[optB88-vdW//rev-vdW-DF2] reaction CH₃CHCH₂* → CH₂CHCH₂* + H* on Si-terminated IrSi(011) (axes b < a < c) precovered with 15.3 Si per nm², 1.57 nm² cell (remark: the same calculation in rev-vdW-DF2 missed its lab check on clean surfaces' barriers; the surface itself rearranges; the barrier may be too high, as the path starts above the reactants' lowest state; the layer is metastable): activation barrier from the adsorbed reactant = 1.63 eV
[HSE06] ferroelectric orthorhombic hafnium dioxide, Y(Hf)-Y(Hf), charge -1, spin 1/2, about C1 symmetry, nucleus: O with 2 Hf at 2.12 to 2.15 Å, 1 O at 2.37 Å and 1 Y at 2.38 Å, with the most spin (remark: this charge is never the stable one; the electron may be partly the host's own): principal ¹⁷O hyperfine value (smallest in size) = 53.9 MHz, principal ¹⁷O hyperfine value (middle in size) = 55.2 MHz, principal ¹⁷O hyperfine value (largest in size) = -258 MHz, core-polarization part of the isotropic ¹⁷O hyperfine coupling = 89.0 MHz
[r²SCAN ΔSCF on HSE06 geometries] SiO₂ on 4H-SiC(0001) and (000-1) (model 3), C atom (bonded to 3 Si at 1.87 to 2.00 Å and 1 P at 1.90 Å; bonded to the added P; 1.3 Å into the 4H-SiC from the interface at the Si face (0001) of 4H-SiC) at a Si dangling bond (backed by three C) with P in place of the Si (charge 0; 0.5 Å into the 4H-SiC from the interface at the Si face (0001) of 4H-SiC) in a stack (remark: atoms' shifts narrowly missed their lab check; one small model of the interface): core-level C 1s binding-energy shift (relative to the same atom without the defect) = 0.33 eV
[optB88-vdW//rev-vdW-DF2] the reaction Ru(acac)3* → Ru(CH3C(O)CHC(CH2)O)(acac)2* + H* on Ru(0001) precovered with 15.7 Si per nm², 1.59 nm² cell, acac: acetylacetonate (remark: the same calculation in rev-vdW-DF2 missed its lab check on clean surfaces' barriers; the search may have missed a lower arrangement of the layer): activation barrier from the adsorbed reactant = 0.77 eV, reverse activation barrier from the separately adsorbed products = 2.93 eV, energy of the transition state relative to the gas-phase reactant = -0.63 eV
[transition-state theory on r²SCAN+rVV10 with RPBE's prefactor] isolated Mg adatom at a close-packed step edge of Ni(100) (remark: this method missed its lab check on barriers; the prefactor is assumed, and may be tenfold off): rate per path of descending the step by exchange (25 °C) = 6.8e-06 s⁻¹, rate per path of descending the step by exchange (100 °C) = 0.026 s⁻¹, rate per path of descending the step by exchange (250 °C) = 310 s⁻¹, rate per path of descending the step by exchange (400 °C) = 57000 s⁻¹
[DD-PBE0 on HSE06 geometries] monoclinic ZrO2 in P21/c, Ga on Zr's site, charge +2, spin 3/2, about C1 symmetry (remark: a lower, rearranged state exists): net spin on all the Ga atoms = -0.01 electrons, net spin on all the O atoms = 3.11 electrons, net spin on all the Zr atoms = -0.10 electrons
[ωB97M-V//r²SCAN+rVV10 with a CCSD(T) cluster correction] H/Ge(111), reaction Ga(CH3)3(g) + H* → Ga(CH3)2* + CH4(g) (exchange with a surface group; the two bonds swap partners) at a surface Ge atom, 1.25 nm² cell (remark: not checked against measurements): activation barrier (from the adsorbed state) = 1.17 eV, transition-state energy (relative to the separated reactants) = 0.74 eV, reverse barrier (from the adsorbed products) = 2.05 eV, overall barrier (largest rise from any state to a later one, desorption included) = 1.17 eV
[r2SCAN] trinickel silicide (Ni₃Si) in Pm-3m, #221, iodine interstitial migration, at rest I takes a site of Si and pushes that atom out, at the highest saddle for diffusion in three dimensions, I next to 8 Ni and 2 Si, host Ni displaced off the lattice sites: vibrational energy ħω of I in the fixed host (lowest of three modes) = 21 meV, vibrational energy ħω of I in the fixed host (middle of three modes) = 25 meV, vibrational energy ħω of I in the fixed host (highest of three modes) = 30 meV
[r²SCAN + T-matrix and Boltzmann transport] aluminium nitride (AlN), Ta(Al), charge +1, 1 unpaired electron, no free-carrier scattering, 1e20 defects/cm³, averaged over directions (remark: this method missed its lab check on dopants that give free carriers; leaves out scattering by the defect's spin or reorientation; the force constants are rough): lattice thermal conductivity at 300 K (with only the defect's mass change) = 122 W/(m K)
[RPBE//rev-vdW-DF2] SiI2OCH(CH2N(CH3)2)(CH3) adsorbed on Ni/Si-terminated NiSi(111) precovered with 10.4 O per nm², 1.54 nm² cell (remark: the same calculation in rev-vdW-DF2 missed its lab check on clean surfaces; the surface itself rearranges; the layer rearranges into a lower form than its reference; an adsorbed state may be short-lived; may include a further rebuilding of the surface): formation energy (against CH4(g), NH3(g), H2O(g), SiH4(g), HI(g) and H2(g)) = 4.65 eV, change in adsorption energy from the clean surface (positive if weaker) = 1.07 eV
[harmonic transition-state theory on rev-vdW-DF2] surface reaction CH₃OH(ads) → CH₃O(ads) + H(ads) on Cp-covered Rh(211) (1.7 Cp nm⁻²), 1.78 nm² cell (remark: this method missed its lab check on clean surfaces' barriers; the search may have missed a lower arrangement of the layer; any barrier to entering the layer is left out): log10 of the reaction probability per collision from the gas (300 °C, if the layer doesn't block it) = -0.9
[DLPNO-CCSD(T)/CBS//B3LYP-D4 plus ωB97M-V/SMD solvation] Ge–Si bond cleavage in GeH₂(SiH₃)-SiH₃ (a cluster model of SiGe) by F⁻ in aqueous solution, 2 further explicit waters, etchant at 1 mol/L, direct path with no adduct (remark: this method missed its lab check; ωB97M-V's barriers for Ge and SiGe are far above those from measured etch rates): Gibbs energy barrier at 25 °C (largest rise from the reactants or any minimum reached first) = 172.4 kJ/mol, log10 of the Eyring rate per bond in s⁻¹ (25 °C, 1 mol/L of etchant) = -17.4